First-principles data

Calculations on the (010) surface of MoP2 [Cmc21] (22.3 Å film) with r2SCAN yield a workfunction of 4.9 eV.